A slab model of the (10-11) surface of Fr2BiF6 (about 8 Å thick (on the ordered crystal's own axes)) was studied in HSE06, where its mean density of states in a window of roughly ±0.2 eV centred on EF equals 0.541 states/eV per atom.

Within PBEsol, the (100) surface of Ag2CuSbTe4 [I-42m] (15.5 Å film) is found to have a mean density of states in a window of roughly ±0.2 eV centred on EF of 0.539 states/eV per atom.